compound	space group	method	remark	theoretical band gap [eV]
AgCd₂AlSe₄	I-42m	HSE06 hybrid DFT	-	1.82
ordered Mg₀.₅Hg₀.₅SnP₂	I-4	G0W0 with spin-orbit coupling	-	1.30
TlTmTe2	R-3m	an optimally tuned hybrid	4f levels left out	1.31
LuBi₃O₆	R-3	HSE06 hybrid DFT	-	3.69